Simulation summary

Sn<sub>3</sub>TeSe<sub>2</sub> (Pnma), temperature: 600, bands: hse06, carriers: electrons, doping: 19 by strained cells' levels (r²SCAN, without spin-orbit coupling) → CBM deformation potential E<sub>def</sub> 3.1 eV
In<sub>7</sub>Tl<sub>6</sub>NaS<sub>14</sub> (R-3), temperature: 600, bands: hse06, carriers: electrons, doping: 19 by strained cells' levels (r²SCAN, without spin-orbit coupling) → CBM deformation potential E<sub>def</sub> 2.1 eV
Cu2AuTaTe4 (P-42m), temperature: 900, bands: hse06, carriers: electrons, doping: 19 by strained cells' levels (r²SCAN, without spin-orbit coupling) → CBM deformation potential E<sub>def</sub> 1.9 eV
MoTeSe (P-3m1), temperature: 900, bands: hse06, carriers: electrons, doping: 19 by strained cells' levels (r²SCAN, without spin-orbit coupling) → CBM deformation potential E<sub>def</sub> 1.6 eV
stannite Cu2ZnSiTe4 (I-42m), temperature: 600, bands: hse06, carriers: electrons, doping: 19 by strained cells' levels (r²SCAN, without spin-orbit coupling) → CBM deformation potential E<sub>def</sub> 4.1 eV
YCuZnAs2 (P3m1), temperature: 900, bands: hse06, carriers: electrons, doping: 19 by strained cells' levels (r²SCAN, without spin-orbit coupling) → CBM deformation potential E<sub>def</sub> 1.5 eV
Pb5Bi4Sn2Te13 (P-1), temperature: 600, bands: hse06, carriers: electrons, doping: 19 by strained cells' levels (r²SCAN, without spin-orbit coupling) → CBM deformation potential E<sub>def</sub> 1.3 eV
Cd<sub>7</sub>MgTe<sub>16</sub> (P-1) by strained cells' levels (r²SCAN, without spin-orbit coupling) → CBM deformation potential E<sub>def</sub> 1.4 eV
ZnCdSb<sub>3</sub>As (P2<sub>1</sub>/c) by strained cells' levels (r²SCAN, without spin-orbit coupling) → CBM deformation potential E<sub>def</sub> 2.1 eV
Zn<sub>2</sub>MgP<sub>2</sub> (P-3m1), temperature: 600, bands: hse06, carriers: electrons, doping: 19 by strained cells' levels (r²SCAN, without spin-orbit coupling) → CBM deformation potential E<sub>def</sub> 3.0 eV
ScSiTe<sub>3</sub> (R-3), temperature: 900, bands: hse06, carriers: electrons, doping: 19 by strained cells' levels (r²SCAN, without spin-orbit coupling) → CBM deformation potential E<sub>def</sub> 1.0 eV
Sn<sub>3</sub>Co<sub>4</sub>LaSb<sub>9</sub> (P1) by strained cells' levels (r²SCAN, without spin-orbit coupling) → CBM deformation potential E<sub>def</sub> 1.5 eV